DFT results

10H-zinc(II) sulfide, under biaxial strain of +1.5% in the (0001) plane by GLLB-SC => computed VBM–CBM gap 3.5 eV [experiment: unstrained ZnS (phase not stated): band gap = 3.54 eV (298 K)]